DFT results

Calculations on Au4CeSi2 (#65) (-1.5% biaxial strain in the (100) plane) with PBE yield a maximum local spin moment of 0.602 μ_B and a mean biaxial stress (tension positive) of -2.907 GPa.
Calculations on BaSrTi2O6 (BST50) (#123) (+2.4% biaxial strain in the (100) plane, other dimensions held) with PBEsol yield a frequency of the lowest Γ-point optical mode (negative values denote imaginary frequencies) of -248.1 cm⁻¹, a mean high-frequency relative permittivity of 6.654 and an orientationally averaged refractive index in the long-wavelength limit of 2.579. Experiment gives Ba0.5Sr0.5TiO3 (alloy, Pm-3m) an electronic permittivity of 5.43 (298 K, square of refractive index, film deposited at 25% OMR, refractive index squared). Experiment gives Ba0.5Sr0.5TiO3 (alloy, perovskite, Pm-3m) a refractive index of 2.19 (film, at 850 nm, average over 800-900 nm, Swanepoel envelope).
Calculations on In2AsSb (P4mm) (started as P4mm) with r²SCAN yield a mean atomic volume of 26.6 Å3/atom.
Calculations on MnTe (manganese telluride) (#194) (+2% biaxial strain in the (0001) plane) with PBEsol (remark: doubtful) yield a lattice parameter c of 6.090 Å and a longest Mn bond length in the first coordination shell of 3.045 Å. In the lab, unstrained MnTe (NiAs type, P63/mmc) shows a = 4.12, c = 6.7 Å (composition may deviate from nominal).
With LDA, we obtain for CoNiPAs (Pmm2) a DOS within ~0.2 eV of EF of 0.612 states/eV per atom.
Calculations on AlNbO4 (I41/a) with PBE yield a density ρ of 5.156 g cm⁻³, an average nearest-neighbor distance ⟨dNN⟩ of 1.831 Å, a lattice parameter a of 4.786 Å, a lattice parameter c of 10.34 Å and an average of the 8 shortest interatomic distances from the Al site of 2.228 Å.
With PET-MAD-S 1.6 (machine-learned potential), we obtain for MoVN2 (#164) (P-3m1 order with 12% unlike pairs) a ΔE relative to the P3m1 ordered structure (12% unlike pairs) of 1.338 meV per atom.
With r2SCAN+rVV10, we obtain for CH (P-3m1) a GH of 72.35 GPa, an isotropic Young's modulus in the Voigt–Reuss–Hill (VRH) scheme of 169.4 GPa, an elastic tensor component C11 of 576.5 GPa, an elastic tensor component C12 of 42.68 GPa and an elastic tensor component C13 of 3.56 GPa.
With PBEsol, we obtain for AlGa2As3 (#156) (+2.4% biaxial strain in the (0001) plane) a mean atomic volume of 23.8 Å3/atom.
With PET-MAD-S 1.6 (machine-learned potential), we obtain for SiTa (#119) a mean atomic volume of 16.6 Å3/atom.
With PBE, we obtain for B2 ruthenium monosilicide (at 3 GPa) (remark: doubtful) a DOS within ~0.2 eV of EF of 0.115 states/eV per atom.
With PBEsol, we obtain for Ti3SSe5 (P3m1) a theoretical band gap Eg of 0.00 eV.